Calculated properties

orthorhombic Ru$_{7}$CoAl$_{8}$ in Cmmm, neutral cobalt antisite on the aluminum site (next to 8 Ru), calculated in a cell of 32 atoms
functional: r²SCAN
average DOS within approximately ±0.4 eV of the Fermi level: 0.686 states/eV per atom
spin polarisation in the vicinity of the Fermi level: -1.19 %
total spin moment m$_{s}$ of the cell: 3.874 μ_B
maximum spin magnetic moment on a single atom: 2.206 μ_B

SnSi3CGe3 in Amm2, Bi substituting for Si (4-fold site), 1 in 12
functional: GGA-PBEsol
average DOS within approximately ±0.4 eV of the Fermi level: 0.284 states/eV per atom